Formula  Symmetry  Method  Formation energy [eV per atom]
Lu₂AsO₂  I4/mmm, no. 139  SevenNet-l3i5 (machine-learned potential)  -2.75
Ni₇CoTi₄  P2/m, no. 10  PET-OMat-S (machine-learned potential)  -0.37
Ag₃AsS₄  Pmn2₁, no. 31  r²SCAN+D4  -0.20
Ag2SnH6  P-3m1  OFR2  0.45